Simulation summary

* O vacancy with one H inside, in amorphous InZnO (cation ratio In:Zn = 1:5), site average, EF at the conduction-band edge, referenced to ½O2 and ½H2: DD-PBE0 (remark: a learned potential made the glass; not checked against measurements; some of its traps are shallow in r2SCAN, and may ionise in a larger cell) formation energy at charge -1 4.20 eV
* SiH2CH3/NiSi2(111) (Si-terminated): RPBE//rev-vdW-DF2 (remark: the same calculation in rev-vdW-DF2 missed its lab check) formation energy relative to CH4(g), SiH4(g) and H2(g) 0.07 eV